Calculated properties

Task: estimate the PBE result for ZrSn2GeO8 (space group Cmm2).
Answer: formation energy per atom -2.05 eV/atom

Task: estimate the PET-MAD-S 1.6 (machine-learned potential) result for HfZrN2 (space group R3m).
Answer: formation energy per atom -1.66 eV/atom

Q: What does PBEsol give for Ag3Sn4 (space group Amm2)?
A: The formation energy per atom is 0.03 eV/atom.

Q: What does PBEsol give for PbAl2HfO6 (space group I-42m)?
A: The formation energy per atom is -2.69 eV/atom.

Task: estimate the LDA result for Pt4C (space group Pm-3m) (remark: doubtful: it includes the strain energy of another functional's geometry).
Answer: formation energy per atom 0.53 eV/atom

Q: What does PBEsol give for TaNb2P3 (space group Immm)?
A: The formation energy per atom is -0.64 eV/atom.

Q: What does r²SCAN give for Heusler TiRu2Al (remark: doubtful: it includes the strain energy of another functional's geometry)?
A: The formation energy per atom is -0.81 eV/atom.

Q: What does r²SCAN give for titanium orthosilicate (TiSiO4) (space group R3m)?
A: The formation energy per atom is -3.08 eV/atom.